KMn$_3$O$_6$ [P2/m, no. 10] by r²SCAN => E$_f$ -2.03 eV atom⁻¹
NaCo₂Se₂ [I4/mmm, tetragonal] by r²SCAN => V/N 19.1 Å3/atom
Ba$_2$CuTcO$_6$ [Fm-3m, no. 225] by r²SCAN => E$_f$ -2.10 eV atom⁻¹
Sr$_2$Os$_3$B$_5$ [C2, no. 5] by PBE => computed band gap E$_g$ 0.00 eV
PtAg$_3$ [R-3m, no. 166] by r²SCAN => magnetic moment per atom 0.00 μB per atom
Mg2NbN3 [C2/m] by HSE06 => computed E$_g$ (direct) 2.17 eV
pyrite-type SiP$_2$ [Pa-3, no. 205], ISPIN = 1 by r²SCAN => bulk modulus B 120 GPa; vs experiment: SiP2 (phase not stated): bulk modulus 128.4 GPa (298 K)
La$_2$PdCuGe$_6$ [P4mm, no. 99] by PBEsol => volumetric mass density 7.55 g/cc, density of states at the Fermi level 0.28 per eV per atom
Ta2CrRh [Fm-3m] by r²SCAN => V/N 15.3 Å3/atom
Li$_2$Rh$_4$Sn$_3$ [R-3m, no. 166] by r²SCAN => E$_f$ -0.51 eV atom⁻¹
Li$_3$NiCu$_5$Ge$_3$ [P4/nmm, no. 129] by r²SCAN => V/N 12.2 Å3/atom
Pd3S4Cl2 [C2/m] by rev-vdW-DF2 => volumetric mass density 4.68 g/cc, ΔE vs. competing phases 77 meV atom⁻¹
LiGaSi2O6 [P21/c] by DD-r²SCANH with spin-orbit coupling => computed band gap E$_g$ 8.69 eV
Cs3Mo2Cl9 [P-3m1] by r²SCAN+rVV10 => magnetic moment per atom 0.00 μB per atom
BaAlGeH [P3m1, no. 156] by PBE => volumetric mass density 4.56 g/cc, ΔE vs. competing phases -82 meV atom⁻¹, E$_{coh}$ 3.36 eV atom⁻¹
Hg7O6Cl2 [P-1] by r²SCAN+D4 => computed E$_g$ (direct) 1.80 eV